First-principles data

Q: What does r2SCAN+rVV10 give for KNaNdNbO5 (space group P4/nmm)?
A: The bulk modulus B is 87 GPa.

Task: estimate the r2SCAN result for GaCd2CuS4 (space group Cm).
Answer: bulk modulus B 64 GPa

Q: What does r2SCAN give for ZrBiO4 (space group P2/c)?
A: The bulk modulus B is 142 GPa.

Q: What does r2SCAN give for Ga3Ru4Ta (space group I4/mmm)?
A: The bulk modulus B is 244 GPa.